Within r²SCAN+rVV10, polar orthorhombic (Pca21) ZrO2 with Ba on 3.12% of the cation sites and Nb on 6.25% of the cation sites (stress-free, one Zr29Nb2BaO64 SQS, monodomain, 1 = long axis, 3 = polarization direction with fluorite as the nonpolar reference) (remark: not checked against measurements) is found to have a piezoelectric stress constant e33 of -1.83 C/m², a piezoelectric stress constant e31 of -2.15 C/m², a piezoelectric stress constant e32 of -2.05 C/m², a piezoelectric stress constant e15 of -0.24 C/m² and a piezoelectric stress constant e24 of 0.86 C/m².
Ce-doped polar orthorhombic HfO2 (Pca2₁) with Ce on 37.5% of cation sites (stress-free, one Hf20Ce12O64 SQS, monodomain, 1 = long axis, 3 = polarization direction with fluorite as the nonpolar reference) was studied in HSE06 (remark: not checked against measurements; the polar phase is strongly distorted; functionals disagree widely), where its piezoelectric stress constant e33 equals 0.11 C/m².
wurtzite AlN with Sr on 12.5% of the cation sites and Ti on 12.5% of the cation sites (stress-free, one quasi-random Al36Sr6Ti6N48 cell, single domain) was studied in PBEsol (remark: not checked against measurements), where its piezoelectric stress constant e33 equals 1.37 C/m², its piezoelectric stress constant e31 equals -0.48 C/m², its piezoelectric stress constant e15 equals -0.35 C/m² and its e31,f equals -1.04 C/m².
polar orthorhombic (Pca21) ZrO2 with Be on 3.12% of the cation sites and compensating vacancies on 1.56% of the O sites (biaxially strained (-2%) (111) film, one Zr31BeO63 special quasi-random supercell, monodomain state, direction 1 the long axis and direction 3 the polar axis, with P measured from fluorite) was studied in PBEsol (remark: not checked against measurements), where its piezoelectric stress constant e33 equals -2.33 C/m², its piezoelectric stress constant e31 equals -1.13 C/m², its piezoelectric stress constant e32 equals -1.87 C/m², its piezoelectric stress constant e15 equals -0.10 C/m² and its piezoelectric stress constant e24 equals 0.72 C/m².
Within LDA, wurtzite-type GaN containing Si at 18.8% of cation sites and charge-balancing cation vacancies at 6.25% of cation sites (fully relaxed, single Ga36Si9N48 SQS, single domain) (remark: not checked against measurements) is found to have a piezoelectric stress constant e33 of 0.86 C/m², a piezoelectric stress constant e31 of -0.46 C/m², a piezoelectric stress constant e15 of -0.32 C/m² and an e31,f of -0.67 C/m².
Ge-doped polar orthorhombic ZrO2 (Pca2₁) with Ge on 6.25% of cation sites (stress-free, one Zr30Ge2O64 SQS, monodomain, 1 = long axis, 3 = polarization direction with fluorite as the nonpolar reference) was studied in HSE06 (remark: not checked against measurements), where its piezoelectric stress constant e33 equals -1.72 C/m², its piezoelectric stress constant e31 equals -2.64 C/m², its piezoelectric stress constant e32 equals -1.93 C/m², its piezoelectric stress constant e15 equals -0.51 C/m² and its piezoelectric stress constant e24 equals 0.92 C/m².
Within LDA, AlN (wurtzite), Lu content 8.33% of cation sites ((0001) film, ε_xx = ε_yy = +1%, single SQS cell (Al44Lu4N48), single ferroelectric domain) (remark: not checked against measurements) is found to have a piezoelectric stress constant e33 of 2.09 C/m², a piezoelectric stress constant e31 of -0.67 C/m², a piezoelectric stress constant e15 of -0.28 C/m² and an e31,f of -1.54 C/m².
AlN (wurtzite), Sc content 8.33% of cation sites ((0001) film, ε_xx = ε_yy = 0%, single SQS cell (Al44Sc4N48), single ferroelectric domain) was studied in r²SCAN (remark: not checked against measurements), where its piezoelectric stress constant e33 equals 1.69 C/m², its piezoelectric stress constant e31 equals -0.62 C/m², its piezoelectric stress constant e15 equals -0.28 C/m² and its e31,f equals -1.21 C/m².
polar orthorhombic (Pca21) ZrO2 with Y on 6.25% of the cation sites and compensating vacancies on 1.56% of the O sites ((111) film at -3% biaxial strain, one quasi-random Zr30Y2O63 cell, single domain, axis 1 the long one and 3 along the polarization as counted from fluorite) was studied in r²SCAN (remark: not checked against measurements), where its piezoelectric stress constant e33 equals -2.40 C/m², its piezoelectric stress constant e31 equals -0.30 C/m², its piezoelectric stress constant e32 equals -2.41 C/m², its piezoelectric stress constant e15 equals 0.04 C/m² and its piezoelectric stress constant e24 equals 0.99 C/m².
Within PBEsol, (Li, Si)-codoped w-AlN with Li on 8.33% and Si on 16.7% of cation sites (fully relaxed, single Al36Si8Li4N48 SQS, single domain) (remark: not checked against measurements) is found to have a piezoelectric stress constant e33 of 1.46 C/m², a piezoelectric stress constant e31 of -0.55 C/m², a piezoelectric stress constant e15 of -0.32 C/m² and an e31,f of -0.97 C/m².
polar orthorhombic (Pca21) Hf0.5Zr0.5O2 with Er on 6.25% of the cation sites and compensating vacancies on 1.56% of the O sites (biaxially strained (0%) (001) film, one Hf15Zr15Er2O63 special quasi-random supercell, monodomain state, direction 1 the long axis and direction 3 the polar axis, with P measured from fluorite) was studied in r²SCAN+rVV10 (remark: not checked against measurements), where its piezoelectric stress constant e33 equals -1.40 C/m², its piezoelectric stress constant e31 equals -1.27 C/m², its piezoelectric stress constant e32 equals -1.55 C/m², its piezoelectric stress constant e15 equals -0.18 C/m² and its piezoelectric stress constant e24 equals 0.65 C/m².
Within LDA, polar orthorhombic (Pca21) HfO2 with Si on 6.25% of the cation sites ((111) film at +2% biaxial strain, one quasi-random Hf30Si2O64 cell, single domain, axis 1 the long one and 3 along the polarization as counted from fluorite) (remark: not checked against measurements) is found to have a piezoelectric stress constant e33 of -2.29 C/m², a piezoelectric stress constant e31 of -3.24 C/m², a piezoelectric stress constant e32 of -2.02 C/m², a piezoelectric stress constant e15 of -0.71 C/m² and a piezoelectric stress constant e24 of 0.88 C/m².
wurtzite GaN with Sc on 41.7% of the cation sites ((0001) film at +3% biaxial strain, one quasi-random Ga28Sc20N48 cell, single domain) was studied in LDA (remark: not checked against measurements), where its piezoelectric stress constant e33 equals 3.63 C/m², its piezoelectric stress constant e31 equals -0.57 C/m², its piezoelectric stress constant e15 equals -0.12 C/m² and its e31,f equals -3.97 C/m².
Within r²SCAN+rVV10, (Zn, Zr)-codoped w-GaN with Zn on 8.33% and Zr on 8.33% of cation sites ((0001) film, ε_xx = ε_yy = -2%, single SQS cell (Ga40Zn4Zr4N48), single ferroelectric domain) (remark: not checked against measurements) is found to have a piezoelectric stress constant e33 of 0.86 C/m², a piezoelectric stress constant e31 of -0.68 C/m², a piezoelectric stress constant e15 of -0.43 C/m² and an e31,f of -0.95 C/m².
Within HSE06, substoichiometric polar Pca2_1 HfO2 with uncompensated oxygen vacancies occupying 3.12% of the O sublattice (zero stress, Hf32O62 supercell, single domain, axis 1 ∥ long axis, axis 3 ∥ P (fluorite reference)) (remark: not checked against measurements) is found to have a piezoelectric stress constant e33 of -1.47 C/m², a piezoelectric stress constant e31 of -1.66 C/m², a piezoelectric stress constant e32 of -1.35 C/m², a piezoelectric stress constant e15 of -0.25 C/m² and a piezoelectric stress constant e24 of 0.56 C/m².
Within r²SCAN, polar orthorhombic (Pca21) Hf0.5Zr0.5O2 with Y on 6.25% of the cation sites and compensating vacancies on 1.56% of the O sites (biaxially strained (-2%) (001) film, one Hf15Zr15Y2O63 special quasi-random supercell, monodomain state, direction 1 the long axis and direction 3 the polar axis, with P measured from fluorite) (remark: not checked against measurements) is found to have a piezoelectric stress constant e33 of -0.68 C/m², a piezoelectric stress constant e31 of -0.68 C/m², a piezoelectric stress constant e32 of -1.60 C/m², a piezoelectric stress constant e15 of -0.02 C/m² and a piezoelectric stress constant e24 of 0.78 C/m².
Ce-doped polar orthorhombic HfO2 (Pca2₁) with Ce on 6.25% of cation sites (stress-free, one Hf30Ce2O64 SQS, monodomain, 1 = long axis, 3 = polarization direction with fluorite as the nonpolar reference) was studied in r²SCAN (remark: not checked against measurements), where its piezoelectric stress constant e33 equals -1.35 C/m², its piezoelectric stress constant e31 equals -1.81 C/m², its piezoelectric stress constant e32 equals -1.47 C/m², its piezoelectric stress constant e15 equals -0.26 C/m² and its piezoelectric stress constant e24 equals 0.63 C/m².
Within PBEsol, AlN (wurtzite), Y content 16.7% of cation sites ((0001) film, ε_xx = ε_yy = +1%, single SQS cell (Al40Y8N48), single ferroelectric domain) (remark: not checked against measurements) is found to have a piezoelectric stress constant e33 of 2.12 C/m², a piezoelectric stress constant e31 of -0.72 C/m², a piezoelectric stress constant e15 of -0.33 C/m² and an e31,f of -1.69 C/m².
Within r²SCAN, Sn-doped polar orthorhombic HfO2 (Pca2₁) with Sn on 6.25% of cation sites (biaxially strained (-2%) (111) film, one Hf30Sn2O64 special quasi-random supercell, monodomain state, direction 1 the long axis and direction 3 the polar axis, with P measured from fluorite) (remark: not checked against measurements) is found to have a piezoelectric stress constant e33 of -1.66 C/m², a piezoelectric stress constant e31 of -1.58 C/m², a piezoelectric stress constant e32 of -1.52 C/m², a piezoelectric stress constant e15 of -0.21 C/m² and a piezoelectric stress constant e24 of 0.63 C/m².
Within LDA, (Ca, Si)-codoped w-GaN with Ca on 8.33% and Si on 8.33% of cation sites ((0001) film, ε_xx = ε_yy = -2%, single SQS cell (Ga40Ca4Si4N48), single ferroelectric domain) (remark: not checked against measurements) is found to have a piezoelectric stress constant e33 of 0.53 C/m², a piezoelectric stress constant e31 of -0.58 C/m², a piezoelectric stress constant e15 of -0.49 C/m² and an e31,f of -0.74 C/m².
Within r²SCAN, polar orthorhombic ZrO2 whose cation sites are 6.25% Al and 6.25% Sc, with 3.12% of the O sites vacant to compensate (stress-free, one Zr28Al2Sc2O62 SQS, monodomain, 1 = long axis, 3 = polarization direction with fluorite as the nonpolar reference) (remark: not checked against measurements; the polar phase is strongly distorted; a more distorted form of the stress-free polar phase is lower) is found to have a piezoelectric stress constant e33 of -1.98 C/m², a piezoelectric stress constant e31 of -0.73 C/m², a piezoelectric stress constant e32 of -1.64 C/m², a piezoelectric stress constant e15 of -0.03 C/m² and a piezoelectric stress constant e24 of 0.88 C/m².
polar orthorhombic (Pca21) HfO2 with Sc on 6.25% of the cation sites and compensating vacancies on 1.56% of the O sites ((111) film at 0% biaxial strain, one quasi-random Hf30Sc2O63 cell, single domain, axis 1 the long one and 3 along the polarization as counted from fluorite) was studied in r²SCAN (remark: not checked against measurements), where its piezoelectric stress constant e33 equals -1.07 C/m², its piezoelectric stress constant e31 equals -1.60 C/m², its piezoelectric stress constant e32 equals -1.34 C/m², its piezoelectric stress constant e15 equals -0.25 C/m² and its piezoelectric stress constant e24 equals 0.61 C/m².
wurtzite-type GaN containing Si at 6.25% of cation sites and charge-balancing cation vacancies at 2.08% of cation sites (fully relaxed, single Ga44Si3N48 SQS, single domain) was studied in HSE06 (remark: not checked against measurements), where its piezoelectric stress constant e33 equals 0.79 C/m², its piezoelectric stress constant e31 equals -0.40 C/m², its piezoelectric stress constant e15 equals -0.30 C/m² and its e31,f equals -0.59 C/m².
Within PBEsol, polar orthorhombic (Pca21) Hf0.5Zr0.5O2 with Ba on 6.25% of the cation sites and compensating vacancies on 3.12% of the O sites (stress-free, one quasi-random Hf15Zr15Ba2O62 cell, single domain, axis 1 the long one and 3 along the polarization as counted from fluorite) (remark: not checked against measurements) is found to have a piezoelectric stress constant e33 of -1.52 C/m², a piezoelectric stress constant e31 of -1.49 C/m², a piezoelectric stress constant e32 of -1.95 C/m², a piezoelectric stress constant e15 of -0.32 C/m² and a piezoelectric stress constant e24 of 0.53 C/m².
Within r²SCAN, wurtzite AlN with Ca on 8.33% of the cation sites and Si on 8.33% of the cation sites ((0001) film at -2% biaxial strain, one quasi-random Al40Ca4Si4N48 cell, single domain) (remark: not checked against measurements) is found to have a piezoelectric stress constant e33 of 1.08 C/m², a piezoelectric stress constant e31 of -0.61 C/m², a piezoelectric stress constant e15 of -0.51 C/m² and an e31,f of -0.93 C/m².
Zr-substituted polar orthorhombic HfO2 (50% of cation sites) with plane-by-plane dopant filling of adjacent cation planes normal to the Pca2_1 c axis (zero stress, Hf16Zr16O64 supercell, single domain, axis 1 ∥ long axis, axis 3 ∥ P (fluorite reference)) was studied in r²SCAN (remark: not checked against measurements), where its piezoelectric stress constant e33 equals -1.37 C/m², its piezoelectric stress constant e31 equals -1.87 C/m², its piezoelectric stress constant e32 equals -1.65 C/m², its piezoelectric stress constant e15 equals -0.30 C/m² and its piezoelectric stress constant e24 equals 0.69 C/m².
Within r²SCAN+rVV10, wz-ZnO with Mg on 25% of all cation sites, added plane by plane to adjacent (0001) layers (Zn36Mg12O48 periodic cell, no epitaxial constraint, relaxed lattice, free of domain walls) (remark: not checked against measurements) is found to have a piezoelectric stress constant e33 of 1.43 C/m², a piezoelectric stress constant e31 of -0.64 C/m², a piezoelectric stress constant e15 of -0.50 C/m² and an e31,f of -1.42 C/m².
Within r²SCAN+rVV10, Ti-doped polar orthorhombic ZrO2 (Pca2₁) with Ti on 18.8% of cation sites (stress-free, one Zr26Ti6O64 SQS, monodomain, 1 = long axis, 3 = polarization direction with fluorite as the nonpolar reference) (remark: not checked against measurements; functionals disagree widely) is found to have a piezoelectric stress constant e33 of -3.53 C/m².
(Zn, Ti)-codoped w-Al0.67Sc0.33N with Zn on 8.33% and Ti on 8.33% of cation sites (fully relaxed, single Al24Sc16Ti4Zn4N48 SQS, single domain) was studied in r²SCAN+rVV10 (remark: not checked against measurements; functionals disagree widely), where its piezoelectric stress constant e33 equals 3.06 C/m².
Within r²SCAN+rVV10, GaN (wurtzite), Sc content 50% of cation sites ((0001) film, ε_xx = ε_yy = +1%, single SQS cell (Ga24Sc24N48), single ferroelectric domain) (remark: not checked against measurements) is found to have a piezoelectric stress constant e33 of 3.26 C/m², a piezoelectric stress constant e31 of -0.63 C/m², a piezoelectric stress constant e15 of -0.14 C/m² and an e31,f of -3.79 C/m².
polar orthorhombic (Pca21) Hf0.5Zr0.5O2 with Ba on 3.12% of the cation sites and compensating vacancies on 1.56% of the O sites (biaxially strained (+1%) (001) film, one Zr16Hf15BaO63 special quasi-random supercell, monodomain state, direction 1 the long axis and direction 3 the polar axis, with P measured from fluorite) was studied in r²SCAN (remark: not checked against measurements), where its piezoelectric stress constant e33 equals -1.71 C/m², its piezoelectric stress constant e31 equals -2.63 C/m², its piezoelectric stress constant e32 equals -1.98 C/m², its piezoelectric stress constant e15 equals -0.50 C/m² and its piezoelectric stress constant e24 equals 0.49 C/m².
Within r²SCAN, Ce-doped polar orthorhombic Hf0.5Zr0.5O2 (Pca2₁) with Ce on 3.12% of cation sites (stress-free, one Zr16Hf15CeO64 SQS, monodomain, 1 = long axis, 3 = polarization direction with fluorite as the nonpolar reference) (remark: not checked against measurements) is found to have a piezoelectric stress constant e33 of -1.43 C/m², a piezoelectric stress constant e31 of -1.88 C/m², a piezoelectric stress constant e32 of -1.68 C/m², a piezoelectric stress constant e15 of -0.28 C/m² and a piezoelectric stress constant e24 of 0.68 C/m².